Computed values

Within r2SCAN meta-GGA, a (010) slab of Cd2PbSeTe2 in Cm (4.5 Å thick layer) is found to have a calculated band gap of 2.18 eV.

Within r2SCAN meta-GGA, the (001) surface of RhSn4 in I41/acd (11.6 Å film) is found to have a calculated band gap of 0.00 eV.

A (11-20) slab of AlPdSrBa in R3m (11.0 Å thick layer) was studied in DFT-LDA, where its calculated band gap equals 0.00 eV.

Ir2HfSc in I4/mmm was studied in BEEF-vdW, where its calculated band gap equals 0.00 eV.

An atomically thin sheet of Sb3Se4 in R-3m (thickness of 2 layers) was studied in r2SCAN+rVV10, where its calculated band gap equals 0.00 eV.

Within HSE06 hybrid DFT, a (10-11) slab of Ir2RuSi2 in P-3m1 (11.4 Å thick layer) is found to have a calculated band gap of 0.00 eV.

In the lab, CdAs2 (I4122) shows a band gap of 1.0 eV (298 K). CdAs2 in P21/c was studied in HSE06 hybrid DFT, where its calculated band gap equals 0.66 eV.

Within HISS+SOC, RhLaGe in I41md is found to have a calculated band gap of 0.00 eV.